NbScC2 in R-3m | PBEsol | shear modulus 173 GPa | Young's modulus 418 GPa
LuNi2Cu2Be in Cmmm | PBEsol | shear modulus 63 GPa | Young's modulus 165 GPa
MoW3B4Se11S in P-3m1 | r²SCAN+rVV10 | shear modulus 30 GPa | Young's modulus 75 GPa
monoclinic Al2SrO4 | r2SCAN | shear modulus 49 GPa | Young's modulus 123 GPa
Na3CaFe2P3O12 in C2/c | r²SCAN+U | shear modulus 35 GPa | Young's modulus 93 GPa
Cr5Ge3 in I4/mcm | r2SCAN | shear modulus 53 GPa | Young's modulus 130 GPa
IrRh2 in P6_3/mmc | r2SCAN | shear modulus 171 GPa | Young's modulus 434 GPa
TaCoO4 in P-42_1m | r2SCAN | shear modulus 123 GPa | Young's modulus 318 GPa
Pt5SiSb in P4/mmm | r2SCAN | shear modulus 26 GPa | Young's modulus 76 GPa
InCa2 in Pnma | r2SCAN | shear modulus 18 GPa | Young's modulus 45 GPa
Bi3Ni2MnO15P3 in P-1 | r²SCAN+U | shear modulus 42 GPa | Young's modulus 107 GPa
WO3 in P2_1/c | r²SCAN+U | shear modulus 51 GPa | Young's modulus 112 GPa
CuLi2Ge in F-43m | r2SCAN | shear modulus 48 GPa | Young's modulus 116 GPa
WTi2Mg2N5 in P6_3/mmc | r2SCAN | shear modulus 195 GPa | Young's modulus 466 GPa
SnGaLaSrO6 in Pc | r2SCAN | shear modulus 81 GPa | Young's modulus 210 GPa
NbTa2B2 in Cmmm | r2SCAN | shear modulus 192 GPa | Young's modulus 464 GPa
TiZrZn2N4 in Pc | r2SCAN | shear modulus 78 GPa | Young's modulus 205 GPa
TaNbO3F3 in R3m | r2SCAN | shear modulus 66 GPa | Young's modulus 173 GPa
K2Ag3S2I in R-3m | r2SCAN | shear modulus 6 GPa | Young's modulus 16 GPa
IrPO4 in Imma | r2SCAN | shear modulus 69 GPa | Young's modulus 176 GPa
Mg3Li12Si4 in I-43d | r2SCAN | shear modulus 37 GPa
TiTl5F9 in Pmc2_1 | r2SCAN | shear modulus 10 GPa | Young's modulus 26 GPa
Ag9Zn2Si2 in I-43m | r2SCAN | shear modulus 30 GPa | Young's modulus 82 GPa
Co2AlSi2 in P3m1 | r2SCAN | shear modulus 120 GPa | Young's modulus 299 GPa
Pt3MgO6 in Cmmm | r2SCAN | shear modulus 78 GPa | Young's modulus 209 GPa
MoTiGdO6 in P2_1/c | r²SCAN+U | shear modulus 85 GPa | Young's modulus 220 GPa
BeCa2SiF2 in P6_3/mmc | r2SCAN | shear modulus 54 GPa | Young's modulus 130 GPa
delafossite FeCuO2 | r²SCAN+U | shear modulus 50 GPa | Young's modulus 135 GPa
Nb3TiAg8Sr3O13 in C2 | r²SCAN+rVV10 | shear modulus 38 GPa | Young's modulus 105 GPa
YMgAl in P63/mmc | PBEsol | shear modulus 43 GPa | Young's modulus 103 GPa
Al2CuSi2As5 in C2 | r2SCAN | shear modulus 48 GPa | Young's modulus 121 GPa
ZnWO4 in P2/c | r2SCAN | shear modulus 55 GPa | Young's modulus 149 GPa